First-principles data

## otherwise H-terminated Si(001)-2×1, band of the umbrella of GeH3 bonded to Ge (2 modes per cell) at the reacting site after the step Ge2H6(g) → GeH3* + GeH3* (at neighbouring atoms of two dimers in one row (bare Ge and bare Ge)), cell area 2.4 nm²
GGA-PBEsol results
remark: not checked against measurements; the product may have lower forms
infrared intensity (per cell, field normal to the surface): 160 km/mol

## (101) surface of α-cristobalite SiO2 with 4.9 Q³ silanols/nm², band of the antisymmetric C-H stretch of CH3 bonded to N (the lower in wavenumber of 2 such; 2 modes per cell) at the reacting site after the step O-H* + SiMe2(NMe2)2 → O-SiMe2(NMe2)* + HNMe2, cell area 1.6 nm²
rev-vdW-DF2 results
remark: not checked against measurements; the product may have lower forms
infrared intensity (per cell, field normal to the surface): 11 km/mol